At the r2SCAN+rVV10 level, the initially bare β-Si3N4(10-10) surface at an adsorbed H coverage of 3.0 nm⁻² (lateral cell area of 1.32 nm²) (remark: a rebuilt layer, which a real surface needn't reach; from a provisional projection) shows a ⟨ICOHP⟩ of H–N bonds, added H bound to 1 N of -8.60 eV and a mean H-N bond order (ICOBI) for added H bonded to 1 N of 0.80.